## tetragonal ScZr2Cu in P4mm
r2SCAN results
unscreened Drude plasma energy: 3.16 eV
smallest principal value of unscreened ħω_p: 2.84 eV
position of the lowest plasmon resonance: 14.76 eV
negative of the ratio of the real to the imaginary part of the permittivity at 633 nm: 0.29
absorptance averaged over the solar spectrum in the opaque limit: 38 %
T_lum (film thickness 10 nm): 26 %